Calculated properties

With PET-OMAD-S (machine-learned potential), we obtain for Mg3Cd3S2Se4 (space group P3m1, No. 156) (-3% uniaxial strain along [11-20], other dimensions held) a strain-induced change in total energy of 5.325 meV atom⁻¹ and a uniaxial stress σ (positive in tension) of -2.225 GPa.
With r2SCAN, we obtain for Sr2Pd4As3Pb (space group P-4m2, No. 115) (-2.25% biaxial strain in the (110) plane, other dimensions held) (remark: doubtful) a strain-induced change in total energy of 14.55 meV atom⁻¹.